Simulation summary

According to DFT (PBEsol), Co (space group Pm-3n) (remark: without LO-TO splitting) has a highest phonon wavenumber at q = 0 (without LO–TO splitting) of 402 1/cm. According to HSE12, ScV3O4Cl4 (space group Fmm2) has a largest local spin magnetic moment μ$_{spin}$ of 1.665 μB. According to MACE-MPA-0 (machine-learned potential), CaYPd$_4$Ga$_2$ (space group P-6m2) has a compression modulus of 72 GPa. According to AM05, WMo2AlN4 (space group P3m1) (remark: doubtful: it includes the strain energy of another functional's geometry) has a heat of formation of -0.41 eV atom⁻¹. At the DFT (PBEsol) level, V$_3$Ag (space group Cmmm) shows a mean atomic volume of 13.9 A^3/atom. According to LAK, Cs2KNb3O9 (space group P3m1) has an orientationally averaged effective hole mass (harmonic average) of 2.038 m0. According to BEEF-vdW, In2Ga3As4Sb (space group R3m) has a computed band gap of 0.00 eV. According to r2SCAN meta-GGA, ordered Ga$_{0.25}$Al$_{0.75}$N (space group R-3m) (+1.5% uniaxial strain along [1-100]) has a cell length c of 28.29 Å, a theoretical density of 4.989 g/cm³, a nearest-neighbor distance averaged over all atoms of 2.030 Å, a smallest first-neighbour distance of aluminum of 2.019 Å, a longest Al bond length in the first coordination shell of 2.064 Å and a strain averaged over the two transverse directions of -0.244 %. At the DFT (PBEsol) level, Ir$_2$PdGe$_3$ (space group P4/mmm) (remark: without LO-TO splitting) shows a highest phonon wavenumber at q = 0 (without LO–TO splitting) of 214 1/cm. According to MVS, ordered GeS$_{0.5}$Se$_{1.5}$ (space group Cm) has a conduction-band effective mass of 0.55 m0. According to DSH, zinc-blende GaN (space group F-43m) (at 12 GPa) has a computed band gap of 3.84 eV. Measurements on GaN (cubic, F-43m) at ambient pressure find a band gap of 3.3 eV. At the optB88-vdW level, ScRhCuAl (space group F-43m) shows a heat of formation of -0.69 eV atom⁻¹.